{"formula": "Ca1 In1 P2 Rb1", "sg": "P-4m2, No. 115", "case": "biaxially strained by +1.2% in the (001) plane", "xc": "PBEsol", "strain along the (001) plane normal [%]": -0.659}
{"formula": "BeFeNi2", "sg": "P4/mmm", "case": "+1.5% biaxial strain in the (001) plane", "xc": "PBE", "strain along the (001) plane normal [%]": -1.665}
{"formula": "alpha-SnO", "sg": "P4/nmm, No. 129", "case": "biaxially strained by -1.5% in the (001) plane", "xc": "PBE+D3(BJ)", "strain along the (001) plane normal [%]": 0.849}
{"formula": "Na3VO4", "sg": "I-42m", "case": "+1.6% biaxial strain in the (001) plane", "xc": "PBEsol", "strain along the (001) plane normal [%]": -2.169}
{"formula": "In2 Mn1 Sn1 Te4", "sg": "I-42m, No. 121", "case": "biaxially strained by +0.8% in the (001) plane", "xc": "PBEsol", "strain along the (001) plane normal [%]": -0.583}
{"formula": "Ba2FeNbO6", "sg": "P4/mmm", "case": "-3% biaxial strain in the (001) plane", "xc": "PBE", "strain along the (001) plane normal [%]": 3.733}
{"formula": "Fe3 Mn1 Ni1 Pt1", "sg": "P4mm, No. 99", "case": "biaxially strained by -0.75% in the (001) plane", "xc": "PBEsol", "remark": "doubtful", "strain along the (001) plane normal [%]": 0.708}
{"formula": "ThCr2Si2-type SrPd2Sb2", "case": "biaxially strained by +1.5% in the (001) plane", "xc": "PBEsol", "strain along the (001) plane normal [%]": -1.565}
{"formula": "Zn2SSe", "sg": "P-4m2", "case": "+1% biaxial strain in the (001) plane", "xc": "PBE", "strain along the (001) plane normal [%]": -1.150}
{"formula": "Cs2 F4 Hg1", "sg": "I4/mmm, No. 139", "case": "biaxially strained by +3% in the (001) plane", "xc": "LDA", "strain along the (001) plane normal [%]": -2.368}
{"formula": "Pb5 S1 Te4", "sg": "I4/mmm, No. 139", "case": "biaxially strained by -1% in the (001) plane", "xc": "PBEsol", "strain along the (001) plane normal [%]": 0.121}
{"formula": "Ge1 Ir2 Si2", "sg": "I4/mmm, No. 139", "case": "biaxially strained by +2.25% in the (001) plane", "xc": "PBEsol", "strain along the (001) plane normal [%]": -2.026}